First-principles data

| formula | symmetry | system | method | remark | result | measured |
|---|---|---|---|---|---|---|
| P-doped amorphous SiO2 (PSG) with eight Si atoms for every P atom (simulation cell Si₃₂P₄O₇₄) | - | one NH3 molecule, at one cell's lowest site, centred 2.25 Å from the nearest atom of the undisturbed glass, closest contact N to Si 1.98 Å | r²SCAN on r²SCAN+rVV10 geometries | not checked against measurements; the glass is a bond-switching model | dissolution energy (referenced to the free gas, negative if favorable) -0.67 eV | - |
| O₂* → 2 O* on EtCp-precovered Ru(0001) (1.9 EtCp/nm²) | - | 1.59 nm² cell | RPBE//rev-vdW-DF2 | an adsorbed state may be short-lived; no saddle, as the path falls straight to the products | energy barrier of the proposed pathway from the adsorbed reactant 0.34 eV | - |
| elemental rhodium | Fm-3m, No. 225 | off-center B_Rh | PBEsol + defect scattering theory | - | Δρ0/c in the dilute limit 3.62 μΩ cm per at.% | - |
| 4H-SiC(0001), with one H on each top Si atom, after adsorbing 4.1 HCl per nm² | - | 0.98 nm² cell | r²SCAN+rVV10 | a rebuilt layer, which a real surface needn't reach; on the hexagonally stacked one of this polytype's two terraces; this method missed its lab check on level shifts | vacuum-level shift ΔE_vac from the unmodified surface, with the slab-interior potential as reference 0.47 eV | - |
| gas-phase reaction CH3I → CH2I + H | - | - | r²SCAN-D4//PBE0-D3(BJ) | - | BDE_298 400.9 kJ/mol | - |
| bare Ir(111) | - | Cl atom (in Cl5W; bonded to W, and to Ir of the surface; one of 4 alike) of reacted WCl6 (split into Cl5W (on Ir) and Cl (on Ir)), coverage 0.98 per nm² | RPBE ΔSCF on r²SCAN+rVV10 geometries | its lab check passed, but had no case like this; other products may be lower | binding energy Eb of the chlorine 2p3/2 level with respect to the Fermi energy after calibration to one experimental line 198.32 eV | - |
| gas-phase ion-pair formation e⁻ + RhCp(CO)(NCMe) → RhCp(CO)⁻ + MeCN⁺ + e⁻ | - | NCMe: acetonitrile | PBE0-D3(BJ)//ωB97X-D3(BJ) | not checked against measurements | thermodynamic threshold energy at 0 K 11.69 eV | - |
| gaseous CCl3I⁺ | - | doublet, in loosely held pieces, cation of: trichloroiodomethane | ωB97X-D3(BJ) | - | Hirshfeld partial charge on carbon 0.14 e; Hirshfeld charge on each Cl atom 0.27 e; Hirshfeld partial charge on iodine 0.06 e; Hirshfeld spin population ρ_spin(C) 0.00; per-atom Cl Hirshfeld spin population 0.00; Hirshfeld spin population ρ_spin(I) 1.00 | - |
| gamma-indium(II) selenide | - | Si interstitial | r²SCAN+rVV10 | - | dNN(Si–Se) at q = +2 2.72 angstrom; dNN(Si–Se) at q = 0 2.39 angstrom | - |
| a free-standing (001) film of 6 cation layers cut from anatase (I41/amd) TiO2 | - | 2×2 cell, with 1 H2O taken up on each face per 57 Å² cell | one-shot HSE06 on r²SCAN+rVV10 orbitals and geometries | not checked against measurements; sensitive to the arrangement of H | ΔIP vs. bare film (bulk VBM reference, mean of both surfaces) -0.13 eV | - |
| H2S adsorbed on bare Ge(111), with adatoms and rest atoms (2×2) | - | coverage 0.60 per nm², intact | HSE06-D3//r²SCAN+rVV10 | the same calculation in r2SCAN+rVV10 missed its lab check; at best metastable, as a reacted form is lower in r2SCAN+rVV10 | E_ads (negative for stable adsorption) -0.39 eV | - |
| Fe2P-type Pt2Ge | P-62m | - | r²SCAN | - | cell parameter a 6.714 angstrom; unit-cell edge length c 3.568 angstrom | a = 6.68, c = 3.53 Å (Fe2P type) |
| gas-phase dissociative electron attachment e⁻ + ZnMe(CF3) → ZnMe + CF3⁻ | - | - | CCSD(T)//ωB97X-D3(BJ) | not checked against measurements | thermodynamic threshold energy at 0 K 1.59 eV | - |
| cobalt disilicide | Fm-3m, No. 225 | freestanding 0.31 nm thick membrane with (111) surface orientation, made, 3 atomic layers, both faces Si-terminated and cut 0.77 Å above the next Co layer, 300 K, current along [1-21] | RPBE on rescaled r²SCAN geometries | not checked against measurements | conductance per unit width in the ballistic limit (Fermi energy shifted by -0.2 eV) 4.98 G₀/nm; conductance per unit width in the ballistic limit (Fermi energy shifted by -0.1 eV) 4.61 G₀/nm; conductance per unit width in the ballistic limit (Fermi energy shifted by +0.1 eV) 4.00 G₀/nm; conductance per unit width in the ballistic limit (Fermi energy shifted by +0.2 eV) 3.75 G₀/nm | - |
| Cu | Fm-3m | free-standing 3.03 nm thick (110) film, 24 atomic layers, 300 K, current along [1-10] | r²SCAN | not checked against measurements | conductance per unit width in the ballistic limit (Fermi energy shifted by -0.2 eV) 45.7 G₀/nm; conductance per unit width in the ballistic limit (Fermi energy shifted by -0.1 eV) 45.3 G₀/nm; conductance per unit width in the ballistic limit (Fermi energy shifted by +0.1 eV) 45.2 G₀/nm; conductance per unit width in the ballistic limit (Fermi energy shifted by +0.2 eV) 45.5 G₀/nm | - |
| electron-impact ion-pair formation from gas-phase ZrOI giving ZrO⁺ and I⁻ | - | - | r²SCAN-D4//ωB97X-D3(BJ) | not checked against measurements | thermodynamic threshold energy at 0 K 7.30 eV | - |
| an O vacancy near the interface of amorphous Hf0.5Zr0.5O2 on amorphous SiO2 | - | 5.6 Å into the amorphous Hf0.5Zr0.5O2 from interface 1, at a site bonded to 3 Zr | HSE06 | one site in one model; not converged with the cell's size; a lower structure may be missing; this method missed its lab check | U_eff (q = +1) 0.24 eV | - |
| gaseous AlMe2(NH2) | - | name: amidodimethylaluminium | r²SCAN-D4//ωB97X-D3(BJ) | not checked against measurements | adiabatic ionization energy 8.68 eV | - |
| gas-phase Fe(PF₃)₃ fragmentation yielding Fe(PF₃)₂ and PF₃ | - | - | ωB97M-V//ωB97X-D3(BJ) | not checked against measurements | bond dissociation energy D_0 1.48 eV | - |
| gaseous CH3CHCCCH2 | - | - | PBE0-D3(BJ) | - | shortest C-H distance 1.080 angstrom; max. C-H bond length 1.09 angstrom; minimum C–C bond length 1.260 angstrom; max. C-C bond length 1.49 angstrom | - |
| amorphous InGaZnO4 (cooled at 3 K/ps) | - | O atom (bonded to 1 In, 2 Ga and 1 Zn at 1.93 to 2.28 Å), defect-free, quenched sample 3 | HSE06 on r²SCAN geometries | such values missed their lab check; a learned potential made the glass | ¹⁷O NMR quadrupolar coupling parameter C_Q 3.63 MHz | - |
| zinc-blende GaP | F-43m | As on Ga's site, charge +2, no free-carrier scattering, 1e20 defects/cm³ | HSE06 (partly with r²SCAN force constants) + T-matrix and Boltzmann transport | the same calculation in r2SCAN missed its lab check on dopants that give free carriers; the defect's scattering is probably a little low | lattice thermal conductivity at room temperature with a boundary scattering length of 20 nm 7.28 W/m·K; lattice thermal conductivity at room temperature with a boundary scattering length of 100 nm 18.6 W/m·K; lattice thermal conductivity at room temperature with a boundary scattering length of 1000 nm 47.5 W/m·K | - |
| GaN(0001), with three Cl for every four top Ga atoms | - | band of the Ga-Cl stretch of Cl bonded to Ga (mixed with the motion of the slab's own bonds; 3 modes per cell), 1.0 nm² cell | r²SCAN+rVV10 | the slab has an unscreened polarization field; less sure, as it couples to atoms that were held | weight of the assigned motion in the band 78 % | - |
| oxygen vacancy with incorporated nitrogen near the interface between amorphous Al₂O₃ and the amorphous InGaZnO₄ beneath it | - | 0.4 Å into the amorphous Al2O3 from interface 2 | HSE06 | one site in one model; includes a wider rearrangement of the stack; not checked against measurements | dissociation energy for release of a free N atom, defect charge q = +1 in both initial and final states 4.16 eV | - |